{"formula": "Rb₂I₃BrF₂", "sg": "Amm2", "case": "Amm2 atomic arrangement with 0% mixed pairs", "xc": "r2SCAN+SOC", "remark": "doubtful: it includes the strain energy of another functional's geometry", "energy of formation [eV per atom]": -1.53}
{"formula": "Pb3Sn2Se5", "sg": "I4/mmm", "case": "+1% biaxial strain in the (001) plane, other dimensions held", "xc": "hybrid DFT (HSE06)", "computed band gap [eV]": 0.23}
{"formula": "MgAu2Al", "sg": "Fm-3m", "xc": "DFT-PBEsol", "density of states within about 0.2 eV of the Fermi level [states/eV per atom]": 0.258, "shear modulus (Hill average) [GPa]": 30.51, "Young's modulus (Hill average) [GPa]": 84.15, "elastic constant C11 [GPa]": 133.7, "elastic constant C12 [GPa]": 106.8, "elastic constant C44 [GPa]": 52.34}
{"formula": "CoPd2PtTe6", "sg": "R-3", "xc": "r2SCAN+rVV10", "density of states within about 0.2 eV of the Fermi level [states/eV per atom]": 0.458}
{"formula": "SnSi₄Ge₄C", "sg": "Cm", "case": "+1.5% biaxial strain parallel to (100)", "xc": "GFN1-xTB (tight binding)", "volume [Å³ per atom]": 21.1}
{"formula": "WTa₅Al₂", "sg": "P4̄m2", "xc": "MACE-MPA-0 (machine-learned potential)", "volume [Å³ per atom]": 17.0}
{"formula": "Ru₂NiAl₃", "sg": "P4/mmm", "xc": "DFT (r2SCAN)", "energy of formation [eV per atom]": -0.74}
{"formula": "Fr₂KAlCl₆", "sg": "Fm3̄m", "xc": "DFT-PBEsol", "static permittivity": 7.6}
{"formula": "MgGeSbAs", "sg": "C2", "case": "C2 atomic arrangement with 67% mixed pairs", "xc": "PBEsol0", "remark": "doubtful: it includes the strain energy of another functional's geometry", "energy relative to the I212121 order [meV/atom]": -0.033}
{"formula": "Ga₅Al₃As₈", "sg": "R3m", "case": "under uniaxial strain of +1% in the [112̄0] direction", "xc": "EV93", "computed smallest direct gap [eV]": 1.197}
{"formula": "MnCo₅Ga₄", "sg": "P4/mmm", "xc": "DFT (r2SCAN)", "remark": "doubtful: the cell isn't fully relaxed", "volume [Å³ per atom]": 11.7}
{"formula": "In₆AsS₄", "sg": "Cmcm", "xc": "DFT-PBEsol", "density of states within about 0.4 eV of the Fermi level [states/eV per atom]": 0.238}
{"formula": "HfO₂ (hafnium dioxide)", "sg": "Pbcn", "case": "under uniaxial strain of +1.5% in the [001] direction", "xc": "GLLB-SC", "mean electron mass [electron masses]": 1.07}
{"formula": "Sc₂N₃", "sg": "P3̄m1", "case": "using the U₂N₃ cell parameters", "xc": "DFT (r2SCAN)", "lowest optical phonon at the zone centre (negative if imaginary) [cm⁻¹]": -205.9}
{"formula": "Cu₂AlBS₄", "sg": "Aem2", "xc": "SevenNet-0 (machine-learned potential)", "bulk modulus [GPa]": 87}
{"formula": "Cr₂OTeI₂", "sg": "Pmmn", "case": "pressure: 1 GPa", "xc": "hybrid DFT (HSE06)", "net moment [μB per atom]": 1.00}